{"formula": "amorphous InGaZnO4", "case": "O atom (bonded to 2 Ga and 2 Zn; 2.67 Å from the defect) at interstitial H (charge -1; as a hydroxyl; nearest metals Ga at 2.4 Å, Ga at 2.6 Å, Zn at 2.9 Å, In at 2.9 Å and Zn at 3.0 Å)", "xc": "LAK on r2SCAN geometries", "remark": "such values missed their lab check; a learned potential made the glass; it may ionize in a larger cell; metals trap two of the electrons, and in HSE06 such forms are almost never as stable as charge +1; includes a lasting rearrangement of the glass", "quadrupole coupling C_Q of ¹⁷O [MHz]": -3.13}
{"formula": "amorphous 1:3:2 indium-gallium-zinc oxide", "case": "O atom (bonded to 2 Ga and 1 Zn; to 2 Ga and 2 Zn without the defect; 2.68 Å from the defect) at interstitial H (charge -1; as H on metal; nearest metals Ga at 1.6 Å, Zn at 2.0 Å, Ga at 2.6 Å, Ga at 2.9 Å and Ga at 3.0 Å)", "xc": "HSE06 on r2SCAN geometries", "remark": "such values missed their lab check; a learned potential made the glass; usually not the lowest form at this charge", "quadrupole coupling C_Q of ¹⁷O [MHz]": 4.24}
{"formula": "amorphous In-Ga-Zn oxide (In:Ga:Zn = 1:2:1)", "case": "O atom (bonded to 2 In and 2 Ga; 3.47 Å from the defect) at an O vacancy holding one H (charge -1; as H on metal; the missing O was bonded to 1 In, 2 Ga and 1 Zn; nearest metals Ga at 1.8 Å, In at 2.0 Å, In at 2.2 Å, Zn at 2.5 Å and In at 3.2 Å)", "xc": "HSE06 on r2SCAN geometries", "remark": "such values missed their lab check; a learned potential made the glass; the structure isn't a minimum in HSE06; metals trap two of the electrons, and in HSE06 such forms are almost never as stable as charge +1; the sign means little, as η is near 1", "quadrupole coupling C_Q of ¹⁷O [MHz]": 2.92}
{"formula": "amorphous In-Zn mixed oxide with a molar In-to-Zn ratio of 1:3", "case": "O atom (bonded to 1 In and 3 Zn at 1.95 to 2.25 Å), no defects, quench #3", "xc": "r2SCAN with semicore states", "remark": "such values missed their lab check; a learned potential made the glass", "quadrupole coupling C_Q of ¹⁷O [MHz]": -1.11}
{"formula": "amorphous In-Ga-Zn oxide (In:Ga:Zn = 2:1:1)", "case": "O atom (bonded to 1 In, 1 Ga and 2 Zn; to 1 In and 2 Zn without the defect; 3.73 Å from the defect) at interstitial H (charge -1; as H on metal; nearest metals In at 1.8 Å, Zn at 1.9 Å, Zn at 1.9 Å, Zn at 2.3 Å and Ga at 3.2 Å)", "xc": "r²SCAN", "remark": "such values missed their lab check; a learned potential made the glass; usually not the lowest form at this charge", "quadrupole coupling C_Q of ¹⁷O [MHz]": 2.99, "field-gradient asymmetry η": 0.79}
{"formula": "amorphous Ga-Zn mixed oxide with a molar Ga-to-Zn ratio of 1:5", "case": "O atom (bonded to 1 Ga and 2 Zn; 3.84 Å from the defect) at interstitial H (charge -1; as a hydroxyl; nearest metals Zn at 2.5 Å, Zn at 2.5 Å, Zn at 2.6 Å, Zn at 2.6 Å and Zn at 3.1 Å)", "xc": "HSE06 on r2SCAN geometries", "remark": "such values missed their lab check; a learned potential made the glass; metals trap two of the electrons, and in HSE06 such forms are almost never as stable as charge +1; includes a lasting rearrangement of the glass", "quadrupole coupling C_Q of ¹⁷O [MHz]": 6.05}
{"formula": "amorphous 1:1:2 indium-gallium-zinc oxide", "case": "O atom (bonded to 2 Ga and 1 Zn; 3.39 Å from the defect) at an O vacancy (charge +2; the missing O was bonded to 1 In, 1 Ga and 2 Zn; nearest metals Zn at 2.4 Å, In at 2.5 Å, Zn at 2.7 Å, Zn at 2.9 Å and Ga at 3.0 Å)", "xc": "HSE06 on r2SCAN geometries", "remark": "such values missed their lab check; a learned potential made the glass; includes a lasting rearrangement of the glass", "quadrupole coupling C_Q of ¹⁷O [MHz]": 5.37}
{"formula": "amorphous In-Ga-Zn oxide (In:Ga:Zn = 2:2:1)", "case": "O atom (bonded to 2 In and 1 Ga at 1.81 to 2.17 Å), defect-free, quenched sample 3", "xc": "r²SCAN", "remark": "such values missed their lab check; a learned potential made the glass", "quadrupole coupling C_Q of ¹⁷O [MHz]": 4.13, "field-gradient asymmetry η": 0.73}
{"formula": "amorphous 3:1:1 indium-gallium-zinc oxide", "case": "O atom (bonded to 3 In and 1 Zn at 2.05 to 2.15 Å), no defects, quench #1", "xc": "r2SCAN with semicore states", "remark": "such values missed their lab check; a learned potential made the glass", "quadrupole coupling C_Q of ¹⁷O [MHz]": 3.67}
{"formula": "amorphous 1:4:1 indium-gallium-zinc oxide", "case": "O atom (bonded to 1 In, 2 Ga and 1 Zn at 1.89 to 2.43 Å), no defects, quench #2", "xc": "r²SCAN", "remark": "such values missed their lab check; a learned potential made the glass", "quadrupole coupling C_Q of ¹⁷O [MHz]": 5.14, "field-gradient asymmetry η": 0.22}
{"formula": "amorphous In-Ga mixed oxide with a molar In-to-Ga ratio of 3:1", "case": "O atom (bonded to 3 In and 1 Ga at 1.88 to 2.34 Å), no defects, quench #4", "xc": "HSE06 on r2SCAN geometries", "remark": "such values missed their lab check; a learned potential made the glass", "quadrupole coupling C_Q of ¹⁷O [MHz]": -3.02}